DFT results

* Rh2Si2Y (No. 139): LAK (remark: not checked against measurements) ballistic conductance per unit area across the (001) plane 0.582 ×10¹⁵ S/m², ballistic conductance per unit area across the (100) plane 0.416 ×10¹⁵ S/m², ballistic conductance per unit area across the (110) plane 0.406 ×10¹⁵ S/m², ballistic conductance per unit area across the (101) plane 0.440 ×10¹⁵ S/m², ballistic conductance per unit area across the (111) plane 0.428 ×10¹⁵ S/m², mean ballistic G/A, averaged over all planes 0.474 ×10¹⁵ S/m²
* MgO/CaO superlattice (rock salt, (110) orientation), 3/1 cation-layer stacking, stress-free: DFT (LDA) (remark: not checked against measurements) energy relative to 0.75 rock-salt MgO + 0.25 rock-salt CaO 180.4 meV per formula unit
* H3O⁺-assisted hydrolysis of GaCl2(H2O)–AsH2 (a cluster mimicking GaAs) at the Ga–As bond in water, 3 additional explicit water molecules, 1 M etchant, hydrolysis: PBE0-D3(BJ)/SMD//B3LYP-D4 (remark: this method missed its lab check; the metal has fewer neighbors than in many solids, so may react far more easily than its film; the metal may hold too few waters; ωB97M-V's barriers on metals are below measured ones) Gibbs free energy barrier at 25 °C (largest rise from the reactants or any preceding minimum) 50.5 kJ mol⁻¹, log10(k_Eyring/s⁻¹) per bond at 25 °C with 1 mol/L etchant 3.9
* isolated neutral Kr–Nb atom pair, energies in the center-of-mass system, collision at zero impact parameter, lowest state found: scalar-relativistic LDA (remark: not checked against measurements) apsis of the collision at 1000 eV 0.635 Å, apsis of the collision at 3000 eV 0.457 Å
* bare Ru(0001), Ti atom (in C4H12N2Ti; bonded to 2 N, and to 4 Ru of the surface) of the adsorbed product of the step Ti(NMe2)3* → Ti(NMe2)2* + NMe2* (earlier: Ti(NMe2)4 dissociates at its bond to NMe2), coverage 0.99 per nm²: PBEsol ΔSCF on r²SCAN+rVV10 geometries (remark: its lab check passed, but had no case like this; its calibration, in a metal, may not carry over; the product may have lower forms; less sure for a transition metal in a compound) Ti 2p3/2 core-electron binding energy (CEBE) from E_F on a scale anchored to one measured line 454.20 eV
* SiF3CH3* → SiF2CH3* + F* on the Si-terminated tetragonal WSi2(112) surface: rev-vdW-DF2 (remark: not checked against measurements) energy of reaction with all species adsorbed separately -0.83 eV
* ZB InP, Mn-for-In substitution, defect charge -1, spin moment 5 μ_B, concentration 1·10²⁰ cm⁻³, neglecting scattering by free electrons and holes: HSE06 (partly with r²SCAN force constants) + T-matrix and Boltzmann transport (remark: the same calculation in r2SCAN missed its lab check on dopants that give free carriers; leaves out scattering by the defect's spin or reorientation; the change in the bonds probably reaches beyond the atoms calculated) mean phonon-defect scattering rate at 0.5 THz (mass perturbation only) 0.012 ns⁻¹, mean phonon-defect scattering rate at 1 THz (mass perturbation only) 0.23 ns⁻¹, mean phonon-defect scattering rate at 1.5 THz (mass perturbation only) 1.7 ns⁻¹, mean phonon-defect scattering rate at 2 THz (mass perturbation only) 9.5 ns⁻¹, mean phonon-defect scattering rate at 3 THz (mass perturbation only) 57 ns⁻¹
* MoO2Cl2* + Zn* → MoO2Cl* + ZnCl* step on the (110) surface of Mo: harmonic transition-state theory on r²SCAN+rVV10//rev-vdW-DF2 (remark: the same calculation in rev-vdW-DF2 missed its lab check on barriers; only an estimate, as no saddle converged) common logarithm of the rate constant of the forward reaction in s⁻¹ per site, at 200 °C and unit coverages 3.3, common logarithm of the rate constant of the forward reaction in s⁻¹ per site, at 300 °C and unit coverages 5.0, common logarithm of the rate constant of the forward reaction in s⁻¹ per site, at 400 °C and unit coverages 6.1, log10 k_b (s⁻¹ per site, unit coverages) at 300 °C 6.5
* amorphous indium gallium zinc oxide with an atomic ratio of In:Ga:Zn = 2:1:1, O atom (bonded to 1 In and 2 Ga; 3.17 Å from the defect) at an O vacancy holding two H (charge 0; as two H on metals; the missing O was bonded to 4 In; nearest metals In at 1.9 Å, In at 2.4 Å, In at 2.6 Å, In at 3.5 Å and In at 3.6 Å): DFT-r2SCAN (remark: such values missed their lab check; a learned potential made the glass; includes a lasting rearrangement of the glass) ¹⁷O quadrupolar coupling constant C_Q 5.32 MHz, asymmetry parameter η of the electric field gradient tensor 0.54
* W_6 on ML 1T-HfS2, lowest-energy 3D or upright configuration: r²SCAN+rVV10 minimum intra-cluster W-W bond length 2.38 Å, nearest-neighbor distance to a surface S atom 2.28 Å, sum of the Bader charges of the cluster atoms 2.29 e, m_s of the cluster (Hirshfeld, net) 0.0 μB, adhesion energy of the cluster to the support, without cluster relaxation energy (positive = attractive) 8.77 eV
* the product complex of the gas-phase silylation GaF3 + Si2H6 → Ga(SiH3)F2 + SiH3F, singlet: ωB97X-D3(BJ) Si–F distance (bond formed in the reaction) 1.66 Å, Si-F Mayer bond order (bond formed by the reaction) 0.85
* m-O2Zr, S-for-O substitution, O site type: 3 × Zr at mean 2.09 Å, spin polarization 0 μB at q = +6 and 1 μB at q = +5, metastable minimum used for q = +5: r²SCAN + one-dimensional multiphonon theory with HSE06 coupling (remark: it has rearranged away from the named sites; one charge is never the lowest (negative U); an unsure charge correction; from an extrapolated curve; near or past the s-wave limit, so it only shows fast capture; such values missed their lab check badly, and real capture can be far faster) direct multiphonon electron capture cross-section at room temperature, charge state +6 4e-13 cm²
* monoclinic HfO2 (No. 14), Fe-for-Hf substitution, ground-state configuration in each charge state: DFT-r2SCAN (remark: not checked against measurements) charge-state -1 relaxation volume, Fermi level pinned to the valence band edge -1.1 Å³, defect relaxation volume in charge state -1 at E_F = E_CBM -2.0 Å³
* diamond cubic Si (Fd-3m), In on Si's site next to In on Si's site, charge -1, spin 1/2, about D3d symmetry, nucleus: Si with 4 Si at 2.34 to 2.36 Å, 5.83 Å from the atom with the most spin, mean of 6 alike: PBEsol on HSE06 geometries Voronoi spin population of the atom 0.014 electrons
* clean iridium (111) surface, reaction Ni(CO)4 → Ni(CO)3* + CO* (dissociative adsorption), surface cell area 1.02 nm²: r²SCAN+rVV10 (remark: not checked against measurements) adsorption energy prior to reaction, negative for binding -4.02 eV, energy of the product relative to the separated reactants -4.48 eV
* reconstructed fluorinated β-Ga2O3(010) with terminal and bridging F after adsorption of 1.5 HF/nm², surface unit cell of 1.37 nm²: r²SCAN+rVV10 (remark: a rebuilt layer, which a real surface needn't reach) number of back bonds broken in the simulation cell 1
* antiparallel bilayer of WS2 in AbA CbC stacking, bottom-up stacking notation, uppercase anions: r²SCAN+rVV10 d_int (distance between the layers' facing atomic planes) 3.214 Å, rigid-layer shear (C) mode frequency 12.4 cm⁻¹, layer-breathing mode (LBM) frequency for rigid layers 26.9 cm⁻¹
* elementary step CH3CHCHC* + * → CH2CHCHC* + H* on CoSi2(111) with Si termination: RPBE//rev-vdW-DF2 (remark: not checked against measurements) energy of reaction with all species adsorbed separately 0.36 eV
* AlAs4In3 (No. 215), O-for-As substitution, alloy with an ordered atomic arrangement: DD-RSH-CAM (remark: spin-orbit coupling matters here, and is left out; this method missed its lab check) charge-state transition level (+1/−1) referenced to the VBM 0.77 eV, charge-state transition level (+1/−1) under the CBM 0.39 eV
* 3C-CSi (No. 216), Hf-for-C substitution: DD-RSH-CAM r_min(Hf–Si), charge state q = +4 2.39 Å, Hf dopant offset from the lattice site at q = +4 1.10 Å, r_min(Hf–C), charge state q = +3 2.15 Å, Hf dopant offset from the lattice site at q = +3 1.29 Å, r_min(Hf–C), charge state q = +2 2.16 Å, Hf dopant offset from the lattice site at q = +2 1.30 Å
* gas-phase ion-pair formation e⁻ + Hf(CH2SiMe3)Cl3 → Hf(CH2SiMe3)Cl2⁺ (rearranged) + Cl⁻ + e⁻: ωB97M-V//ωB97X-D3(BJ) (remark: not checked against measurements) thermodynamic threshold energy at 0 K 7.54 eV
* gas-phase reaction SiH3Br → SiH2Br + H: a collision-limit estimate on ωB97M-V//PBE0-D3(BJ) (remark: not checked against measurements) maximum possible log10 k∞ at 200 °C, k∞ in s⁻¹ -25.0, maximum possible log10 k∞ at 300 °C, k∞ in s⁻¹ -17.6, maximum possible log10 k∞ at 400 °C, k∞ in s⁻¹ -12.4
* reaction Cu(hfac)* + H* → Cu* + Hhfac* on Al-terminated θ-CuAl2(001), Hhfac: hexafluoroacetylacetone (enol), hfac: hexafluoroacetylacetonate: rev-vdW-DF2 (remark: this method missed its lab check; a lower path, on which other bonds change too, may exist) E_a relative to separately adsorbed reactants 1.54 eV
* free-standing brookite TiO2 nanosheet with (001) faces and 6 cation layers, indexed with a = 9.2 Å, b = 5.4 Å, c = 5.1 Å, coverage of 3 H2O per 50 Å² on each surface: r²SCAN on r²SCAN+rVV10 geometries (remark: not checked against measurements; these methods wrongly put other TiO2 phases below rutile) E_rel (refs. bulk P42/mnm rutile and free H2O, 0 K) -23.3 meV per cation, bulk energy of the corresponding polymorph with respect to rutile (P42/mnm) -28.7 meV per cation
* alpha-Al2O3 (R-3c), interstitial Li: DD-RSH-CAM + a hydrogenic model with r²SCAN's band mass (remark: a lower state may be missing; the host's gap may be too wide; this method missed its lab check) charge-state transition level (+1/0) referenced to the VBM 9.93 eV, charge-state transition level (+1/0) under the CBM 0.05 eV
* amorphous indium gallium zinc oxide with an atomic ratio of In:Ga:Zn = 1:1:2, O atom (neighbours Ga at 1.87 Å (which has 4 O), Zn at 1.93 Å (4 O), In at 2.06 Å (3 O); 3.46 Å from the defect) at an O vacancy (charge +1; the missing O was bonded to 1 In, 1 Ga and 2 Zn; nearest metals In at 1.8 Å, Zn at 2.4 Å, Zn at 2.4 Å, Ga at 2.7 Å and Zn at 3.4 Å): LAK on r²SCAN geometries (remark: not checked against measurements; a learned potential made the glass; this form is never the stable one in HSE06) isotropic ¹⁷O hyperfine constant a_iso -35.5 MHz, smallest-magnitude principal value of the ¹⁷O hyperfine tensor -24.1 MHz, intermediate-magnitude ¹⁷O A-tensor principal component -24.5 MHz, largest-magnitude principal component of the oxygen-17 hyperfine interaction -58.0 MHz
* HfO2/SiO2 doped with Al on (001)-oriented Si, model's 5 O atoms bonded to one Al, one Hf and one Si in the amorphous HfO2 in a stack: PBEsol on HSE06 geometries (remark: atoms' shifts narrowly missed their lab check; one small model of the interface; includes this model's interface dipole) average oxygen 1s binding-energy shift without final-state effects, measured from the mean line position inside the amorphous SiO2 on the channel's upper surface 0.77 eV, minimum initial-state ΔBE(O 1s) vs. the interior average of the amorphous SiO2 on top of the channel 0.35 eV, maximum initial-state (IS) O 1s core-level binding-energy shift, with zero at the mean line inside the a-SiO2 film on the top surface of the channel 0.99 eV
* diffusion of the Al self-interstitial along the coincidence interface of Al3Sc(111) with Si-terminated 3C-SiC(111), commensurate 4:13 interface supercell, rotated 13.9°, SiC strained 4.1%/4.1%: RPBE (remark: the same calculation in r2SCAN missed its lab check; an idealized interface; metastable, as the host can rebuild around the defect) barrier height for diffusive migration along [10-1] 0.33 eV, barrier height for diffusive migration along [-12-1] 0.33 eV, minimum migration barrier over directions, relative to the bulk value 0.28 eV, migration barrier in the easiest direction minus the bulk's, plus the segregation energy -0.73 eV
* isolated neutral Be–N atom pair, lowest potential curve found, separated-atom asymptote set to zero: scalar-relativistic MP2 (remark: not checked against measurements) potential energy of interaction with the atoms 0.05 Å apart 5947.0 eV, potential energy of interaction with the atoms 0.07 Å apart 3829.7 eV, potential energy of interaction with the atoms 0.1 Å apart 2328.9 eV, potential energy of interaction with the atoms 0.125 Å apart 1667.2 eV, potential energy of interaction with the atoms 0.15 Å apart 1243.5 eV, potential energy of interaction with the atoms 0.2 Å apart 742.5 eV
* aqueous cleavage of the Ti-N bond of Ti(OH)3-NHTi(OH)3 (a cluster model of the oxidised surface of a nitride of Ti) by NH2OH (by its O), microsolvated by 3 extra waters, 1 mol/L etchant, metal binds the entering ligand first: PBE0-D3(BJ)/SMD//B3LYP-D4 (remark: this method missed its lab check; the change with temperature is unreliable; rough, as its top isn't a saddle; the metal has fewer neighbors than in many solids, so may react far more easily than its film; the metal may hold too few waters; ωB97M-V's barriers on metals are below measured ones; forms with a further bridge, which can be much lower, were left out) log10(k_Eyring/s⁻¹) per bond at 80 °C with 1 mol/L etchant 7.7
* reaction CH* → C* + H* on Ni-terminated δ-Ni2Si(100) (axes b < a < c): harmonic transition-state theory on rev-vdW-DF2 (remark: this method missed its lab check on barriers) 200 °C forward rate constant, log10(k/s⁻¹) 2.7, 300 °C forward rate constant, log10(k/s⁻¹) 4.7, 400 °C forward rate constant, log10(k/s⁻¹) 6.0, log10 k_b (s⁻¹ per site, unit coverages) at 300 °C 9.1
* elementary step CH3C(C)NCHC* + * → CH2C(C)NCHC* + H* on Ni(111): harmonic transition-state theory on rev-vdW-DF2 (remark: this method missed its lab check on barriers) 200 °C forward rate constant, log10(k/s⁻¹) 0.3, 300 °C forward rate constant, log10(k/s⁻¹) 2.3, 400 °C forward rate constant, log10(k/s⁻¹) 3.8, log10 k_b (s⁻¹ per site, unit coverages) at 300 °C 7.1